| crystal | system | method | remark | result |
|---|---|---|---|---|
| pristine Mo(110) | C atom (bonded to 3 H and Al, and to Mo of the surface) of intact adsorbed AlMe2(OiPr), θ = 0.89 nm⁻² | r2SCAN+rVV10 | at best metastable, as a reacted form is lower | shortest bond length C-H 1.09 Å; longest bond length C-H 1.12 Å; bond length C-Al 2.08 Å; bond length C-Mo (to the surface) 2.42 Å; height above the adsorbate-free surface's top heavy atom 2.6 Å |
| amorphous SiO2 with 4.1 OH groups/nm² | C atom (in a molecule with no bond to the surface; bonded to 3 H and N; one of 4 alike) of intact adsorbed SiMe2(NMe2)2, θ = 0.69 nm⁻² | r2SCAN+rVV10 | one small patch, and a learned potential made the glass; the surface is metastable, as it has a lower form | shortest bond length C-H 1.09 Å; longest bond length C-H 1.10 Å; bond length C-N 1.47 Å; height above the adsorbate-free surface's top heavy atom 1.9 Å |
| bare Ru(0001) | C atom (bonded to 3 H and C) of intact adsorbed BuOH, coverage 0.99 per nm² | r2SCAN+rVV10 | - | shortest bond length C-H 1.09 Å; longest bond length C-H 1.10 Å; bond length C-C 1.52 Å; height above the adsorbate-free surface's top heavy atom 3.4 Å |